Calculated properties

* CoO2Rb (Pna2_1), transition: Néel: r2SCAN+U fit to orders mean-field Néel temperature by the fit to orders 1057 K, Curie-Weiss temperature by the fit to orders -1164 K, magnon bandwidth by the fit to orders 138 meV, magnon speed by the fit to orders 45.6 km/s